Formula  Symmetry  Case  Method  Result
SrPd5Ge2  Immm, No. 71  +1.2% (001) biaxial strain  DFT-r2SCAN  cell length a 4.028 angstrom; cell length b 7.273 angstrom; unit cell dimension c 9.896 angstrom; mass density 8.762 g/cm³; average nearest-neighbour interatomic distance 2.545 angstrom; minimum first-shell coordination distance d_min of Sr 3.234 angstrom
orthorhombic MnAl6  -  ε_[010] = -2.4%, uniaxial  DFT-r2SCAN  cell volume per atom 15 Å³ per atom
PdNi3  Imm2  no spin  DFT-PBEsol  cell volume per atom 12 Å³ per atom
Sr2CuZn2Sb3  P63/mmc, No. 194  at a pressure of 0.5 GPa  DFT-r2SCAN  cell volume per atom 27 Å³ per atom
Co2PdSe4  P-1  P-1 order  MACE-MPA-0 (machine-learned potential)  vt (polycrystal) 1.894 km s⁻¹; Debye characteristic temperature from elastic data 241.3 K
C2H12Ga2N2  P21/c, No. 14  -  rVV10  lowest optical-branch frequency at the BZ center (negative for an imaginary mode) 38.48 1/cm
Ta2WGe2  P4/mbm, No. 127  -  LDA (VWN)  density of states within about 0.2 eV of the Fermi energy 0.557 states/eV per atom
Pt4CuZn3  I4/mmm, No. 139  -  DFT-PBEsol  C33 230.5 GPa; C44 96.36 GPa; Poisson's ratio from the Hill-averaged bulk and shear moduli 0.349; polycrystalline longitudinal elastic wave velocity vl 4.392 km s⁻¹; vt (polycrystal) 2.113 km s⁻¹; Debye characteristic temperature from elastic data 295.0 K
Fe3Co3Pt2Ni2  P4mm, No. 99  -  MACE-MPA-0 (machine-learned potential)  lowest optical-branch frequency at the BZ center (negative for an imaginary mode) 62.51 1/cm
LaRuC2  P41, No. 76  -  DFT-PBEsol  cell volume per atom 15 Å³ per atom
Pd3InSn2  P-6m2, No. 187  at a pressure of 3 GPa  DFT-r2SCAN  density of states within about 0.2 eV of the Fermi energy 0.441 states/eV per atom
SbGaCl6  R-3, No. 148  -  DFT-r2SCAN  electron effective mass 0.85 m_0
Nb2Cu3Ni  P63/mmc  -  DFT-PBEsol  cell volume per atom 13 Å³ per atom
TiCuB  P-3m1, No. 164  -  DFT-PBEsol  cell volume per atom 11 Å³ per atom
GeSb2Se4  I-4m2, No. 119  -  AM05  cell volume per atom 26 Å³ per atom
BaAgPO4  I-4, No. 82  -  OFR2  strong-absorption edge at α = 10 × 10⁴ cm⁻¹ 5.460 eV; optical reflectivity at a wavelength of 589 nm 7.983 %; real refractive index (589 nm) 1.788; imaginary refractive index (589 nm) 0.000; real refractive index (193 nm) 2.081; imaginary refractive index (193 nm) 0.707